DFT results

LDA predicts that MoP (space group P6₃/mmc) (remark: doubtful: it includes the strain energy of another functional's geometry) has a ΔH_f of -0.70 eV per atom.
revPBE gives CoFe₃B₄ (space group Imm2) (under uniaxial strain of +1% in the [100] direction) an electronic DOS in a window of about ±0.2 eV centered on the Fermi energy of 0.513 states/eV per atom, a degree of spin polarisation around E_F of -58.18 % and a maximum local spin moment of 1.742 μB.